formula; symmetry; case; functional; remark; result
Sr3CaO4; Cmmm; -; LDA; doubtful: it includes the strain energy of another functional's geometry; E_form -3.13 eV/atom
TiZr8; P6/mmm; -; r2SCAN+SOC; -; cell volume per atom 22.4 Å³ per atom
Mo3GaC2; P63/mmc; -; HSE06; without LO-TO splitting; maximum zone-center phonon frequency (no LO-TO splitting) 681 cm^-1
ZrCo2Ge3; I4/mmm; -2% biaxial strain in the (001) plane; PET-OMat-S (machine-learned potential); -; cell volume per atom 15.2 Å³ per atom